Calculations on Be3Hg2ZnS6 [P3m1, no. 156] with r2SCAN yield a cell volume per atom of 18.7 Å³ per atom.